{"formula": "single Bi adatom at a type-A step edge (square microfacet) of Ni(111)", "xc": "transition-state theory on r2SCAN+rVV10 with RPBE's prefactor", "remark": "this method missed its lab check on barriers; only a scale, as the barrier is under 3 kT", "per-path rate constant for adatom hopping on the terrace at 250 °C [s⁻¹]": 6.8e+10, "per-path rate constant for adatom hopping on the terrace at 400 °C [s⁻¹]": 1.2e+11}
{"formula": "a single Ti adatom at a close-packed step of Ag(100)", "xc": "transition-state theory on PBEsol with r2SCAN+rVV10's prefactor", "remark": "the same calculation in r2SCAN+rVV10 missed its lab check on barriers; the adatom is metastable, as it's lower once it enters or rearranges the surface", "per-path rate constant for adatom hopping on the terrace at 25 °C [s⁻¹]": 22, "per-path rate constant for adatom hopping on the terrace at 100 °C [s⁻¹]": 4000, "per-path rate constant for adatom hopping on the terrace at 250 °C [s⁻¹]": 1.6e+06, "per-path rate constant for adatom hopping on the terrace at 400 °C [s⁻¹]": 4.3e+07}